First-principles data

1. Dy3Co11B4 [P6/mmm]: r2SCAN Dy 5d electron count per atom (filled states) 2.3, centre of gravity of the occupied Dy 5d states with respect to the Fermi energy -2.89 eV, Co 3d electron count per atom (filled states) 7.8, centre of gravity of the occupied Co 3d states with respect to the Fermi energy -2.47 eV, B 2p electron count per atom (filled states) 2.7, centre of gravity of the occupied B 2p states with respect to the Fermi energy -4.07 eV
2. Pd₃AgGa₂ [#123]: r2SCAN Ga 4p electron count per atom (filled states) 2.1, centre of gravity of the occupied Ga 4p states with respect to the Fermi energy -4.29 eV
3. Nb₄RhPt₃ [#12]: r2SCAN Nb 4d electron count per atom (filled states) 4.2, centre of gravity of the occupied Nb 4d states with respect to the Fermi energy -2.51 eV, Rh 4d electron count per atom (filled states) 8.2, centre of gravity of the occupied Rh 4d states with respect to the Fermi energy -2.97 eV, Pt 5d electron count per atom (filled states) 8.8, centre of gravity of the occupied Pt 5d states with respect to the Fermi energy -4.17 eV
4. Sc₈As₃P₃S [#166]: r2SCAN Sc 3d electron count per atom (filled states) 1.8, centre of gravity of the occupied Sc 3d states with respect to the Fermi energy -2.72 eV, As 4s electron count per atom (filled states) 1.6, centre of gravity of the occupied As 4s states with respect to the Fermi energy -11.11 eV, As 4p electron count per atom (filled states) 4.1, centre of gravity of the occupied As 4p states with respect to the Fermi energy -2.98 eV
5. La8AuAs3Te4 [R-3m]: r²SCAN+rVV10 La 5d electron count per atom (filled states) 2.1, La 4f electron count per atom (filled states) 0.2, centre of gravity of the occupied La 4f states with respect to the Fermi energy -2.29 eV, Au 5d electron count per atom (filled states) 9.5, centre of gravity of the occupied Au 5d states with respect to the Fermi energy -5.08 eV, As 4s electron count per atom (filled states) 1.5
6. LaPt₄Zn [#187]: r2SCAN Zn 3d electron count per atom (filled states) 9.9, centre of gravity of the occupied Zn 3d states with respect to the Fermi energy -7.51 eV
7. Sr₂In₃Sn₂ [#12]: r2SCAN In 5s electron count per atom (filled states) 1.3, centre of gravity of the occupied In 5s states with respect to the Fermi energy -5.28 eV, In 5p electron count per atom (filled states) 2.2, centre of gravity of the occupied In 5p states with respect to the Fermi energy -2.78 eV, Sn 5s electron count per atom (filled states) 1.5, centre of gravity of the occupied Sn 5s states with respect to the Fermi energy -7.19 eV
8. Eu₂Mg(BO₃)₂ [#12]: r2SCAN O 2p electron count per atom (filled states) 5.0, barycentre of the filled part of the O 2p band referenced to the valence band edge Ev -6.85 eV
9. Sr3La2PuN6 [C2/m]: r2SCAN La 5d electron count per atom (filled states) 1.5, barycentre of the filled part of the La 5d band referenced to the valence band edge Ev -2.29 eV, La 4f electron count per atom (filled states) 0.2, barycentre of the filled part of the La 4f band referenced to the valence band edge Ev -1.68 eV, Pu 6d electron count per atom (filled states) 1.8, barycentre of the filled part of the Pu 6d band referenced to the valence band edge Ev -2.74 eV
10. BaZnOTe [#186]: r²SCAN+rVV10 Ba 5p electron count per atom (filled states) 5.9, barycentre of the filled part of the Ba 5p band referenced to the valence band edge Ev -11.71 eV, Zn 3d electron count per atom (filled states) 9.9, barycentre of the filled part of the Zn 3d band referenced to the valence band edge Ev -6.25 eV, O 2p electron count per atom (filled states) 5.4, barycentre of the filled part of the O 2p band referenced to the valence band edge Ev -2.00 eV
11. CsYP₂O₇ (cesium yttrium pyrophosphate) [#14]: r2SCAN O 2p electron count per atom (filled states) 5.0, barycentre of the filled part of the O 2p band referenced to the valence band edge Ev -2.52 eV
12. Ti₂FeIn [#123]: r2SCAN In 5p electron count per atom (filled states) 2.6, centre of gravity of the occupied In 5p states with respect to the Fermi energy -3.17 eV
13. Sr₈AlRh₃O₁₆ [#121]: r2SCAN Al 3p electron count per atom (filled states) 0.6, centre of gravity of the occupied Al 3p states with respect to the Fermi energy -4.46 eV, Rh 4d electron count per atom (filled states) 6.9, centre of gravity of the occupied Rh 4d states with respect to the Fermi energy -3.81 eV, O 2p electron count per atom (filled states) 5.1, centre of gravity of the occupied O 2p states with respect to the Fermi energy -2.82 eV
14. MnCo3N [Pm-3m]: r2SCAN Mn 3d electron count per atom (filled states) 5.6, centre of gravity of the occupied Mn 3d states with respect to the Fermi energy -2.59 eV, Co 3d electron count per atom (filled states) 7.7, centre of gravity of the occupied Co 3d states with respect to the Fermi energy -2.36 eV, N 2p electron count per atom (filled states) 4.3, centre of gravity of the occupied N 2p states with respect to the Fermi energy -7.04 eV
15. K4Na2AsP [P-6m2]: r²SCAN+rVV10 K 3p electron count per atom (filled states) 6.0, barycentre of the filled part of the K 3p band referenced to the valence band edge Ev -14.68 eV, As 4s electron count per atom (filled states) 1.8, barycentre of the filled part of the As 4s band referenced to the valence band edge Ev -8.63 eV, As 4p electron count per atom (filled states) 4.8, barycentre of the filled part of the As 4p band referenced to the valence band edge Ev -0.52 eV
16. CaRu₂PN [#63]: r2SCAN Ru 4d electron count per atom (filled states) 7.1, centre of gravity of the occupied Ru 4d states with respect to the Fermi energy -3.22 eV, P 3p electron count per atom (filled states) 3.6, centre of gravity of the occupied P 3p states with respect to the Fermi energy -5.18 eV, N 2p electron count per atom (filled states) 4.1, centre of gravity of the occupied N 2p states with respect to the Fermi energy -5.42 eV
17. SrNbRuAs₂ [#119]: r2SCAN Nb 4d electron count per atom (filled states) 4.3, centre of gravity of the occupied Nb 4d states with respect to the Fermi energy -2.98 eV, Ru 4d electron count per atom (filled states) 7.4, centre of gravity of the occupied Ru 4d states with respect to the Fermi energy -2.59 eV, As 4s electron count per atom (filled states) 1.6, centre of gravity of the occupied As 4s states with respect to the Fermi energy -11.78 eV
18. LiLaIn₂Cl₆ [#12]: r²SCAN+rVV10 Cl 3p electron count per atom (filled states) 5.5, barycentre of the filled part of the Cl 3p band referenced to the valence band edge Ev -2.31 eV
19. Sr₄Nb₃O₁₀(PO₄) [#1]: r2SCAN Nb 4d electron count per atom (filled states) 2.6, barycentre of the filled part of the Nb 4d band referenced to the valence band edge Ev -4.13 eV, P 3p electron count per atom (filled states) 1.0, barycentre of the filled part of the P 3p band referenced to the valence band edge Ev -5.30 eV, O 2p electron count per atom (filled states) 5.0, barycentre of the filled part of the O 2p band referenced to the valence band edge Ev -2.77 eV
20. C₆H₁₂N₂O₈ [#14]: r²SCAN+rVV10 N 2p electron count per atom (filled states) 3.9, barycentre of the filled part of the N 2p band referenced to the valence band edge Ev -6.94 eV
21. Sc₂Ti₃Si₄ [#14]: r2SCAN Sc 3d electron count per atom (filled states) 2.0, centre of gravity of the occupied Sc 3d states with respect to the Fermi energy -1.85 eV, Ti 3d electron count per atom (filled states) 3.0, centre of gravity of the occupied Ti 3d states with respect to the Fermi energy -1.54 eV, Si 3p electron count per atom (filled states) 3.2, centre of gravity of the occupied Si 3p states with respect to the Fermi energy -2.90 eV
22. BaAgTe₂Se₄ [#121]: r²SCAN+rVV10 Ag 4d electron count per atom (filled states) 9.8, centre of gravity of the occupied Ag 4d states with respect to the Fermi energy -3.55 eV, Ba 5p electron count per atom (filled states) 6.0, centre of gravity of the occupied Ba 5p states with respect to the Fermi energy -12.96 eV, Te 5s electron count per atom (filled states) 1.9, centre of gravity of the occupied Te 5s states with respect to the Fermi energy -11.30 eV
23. SrRhSn₄ [#63]: r2SCAN Rh 4d electron count per atom (filled states) 8.5, centre of gravity of the occupied Rh 4d states with respect to the Fermi energy -2.76 eV, Sn 5s electron count per atom (filled states) 1.6, centre of gravity of the occupied Sn 5s states with respect to the Fermi energy -7.31 eV, Sn 5p electron count per atom (filled states) 2.7, centre of gravity of the occupied Sn 5p states with respect to the Fermi energy -3.17 eV
24. Sc2Pt3Al5 [Cmc21]: r2SCAN Sc 3d electron count per atom (filled states) 1.8, centre of gravity of the occupied Sc 3d states with respect to the Fermi energy -2.14 eV, Pt 5d electron count per atom (filled states) 9.0, centre of gravity of the occupied Pt 5d states with respect to the Fermi energy -4.24 eV, Al 3p electron count per atom (filled states) 2.3, centre of gravity of the occupied Al 3p states with respect to the Fermi energy -3.58 eV
25. Sr3Pd2Au2Sn4 [Immm]: r2SCAN Pd 4d electron count per atom (filled states) 9.4, centre of gravity of the occupied Pd 4d states with respect to the Fermi energy -3.25 eV, Au 5d electron count per atom (filled states) 9.7, centre of gravity of the occupied Au 5d states with respect to the Fermi energy -4.82 eV, Sn 5s electron count per atom (filled states) 1.6, centre of gravity of the occupied Sn 5s states with respect to the Fermi energy -7.58 eV
26. Ag₂Zn₃Al₄ [#156]: r2SCAN Ag 4d electron count per atom (filled states) 9.8, centre of gravity of the occupied Ag 4d states with respect to the Fermi energy -5.44 eV, Zn 3d electron count per atom (filled states) 10, centre of gravity of the occupied Zn 3d states with respect to the Fermi energy -7.89 eV, Al 3p electron count per atom (filled states) 2.4, centre of gravity of the occupied Al 3p states with respect to the Fermi energy -4.39 eV
27. Co₂PuI₈ [#2]: r²SCAN+U+rVV10 Co 3d electron count per atom (filled states) 7.3, centre of gravity of the occupied Co 3d states with respect to the Fermi energy -4.11 eV, Pu 6d electron count per atom (filled states) 2.3, Pu 5f electron count per atom (filled states) 5.2, centre of gravity of the occupied Pu 5f states with respect to the Fermi energy -1.55 eV, I 5p electron count per atom (filled states) 5.3
28. LaRhGe [P21/c]: r2SCAN La 5d electron count per atom (filled states) 2.1, centre of gravity of the occupied La 5d states with respect to the Fermi energy -2.15 eV, La 4f electron count per atom (filled states) 0.2, centre of gravity of the occupied La 4f states with respect to the Fermi energy -1.71 eV, Rh 4d electron count per atom (filled states) 8.3, centre of gravity of the occupied Rh 4d states with respect to the Fermi energy -2.52 eV
29. Ba₂Pd₅Ge₄ [#64]: r2SCAN Ba 5p electron count per atom (filled states) 6.0, centre of gravity of the occupied Ba 5p states with respect to the Fermi energy -13.90 eV, Pd 4d electron count per atom (filled states) 9.3, centre of gravity of the occupied Pd 4d states with respect to the Fermi energy -3.43 eV, Ge 4s electron count per atom (filled states) 1.5, centre of gravity of the occupied Ge 4s states with respect to the Fermi energy -8.86 eV
30. Li₄PbTiO₆ [#5]: r2SCAN O 2p electron count per atom (filled states) 5.1, barycentre of the filled part of the O 2p band referenced to the valence band edge Ev -1.74 eV
31. Ti₆CoGa₂ [#189]: r2SCAN Ti 3d electron count per atom (filled states) 2.9, centre of gravity of the occupied Ti 3d states with respect to the Fermi energy -1.26 eV, Co 3d electron count per atom (filled states) 7.9, centre of gravity of the occupied Co 3d states with respect to the Fermi energy -2.28 eV, Ga 4s electron count per atom (filled states) 1.2, centre of gravity of the occupied Ga 4s states with respect to the Fermi energy -6.45 eV
32. C₁₈H₁₆N₄Pt [#15]: r²SCAN+rVV10 C 2p electron count per atom (filled states) 2.8, barycentre of the filled part of the C 2p band referenced to the valence band edge Ev -4.50 eV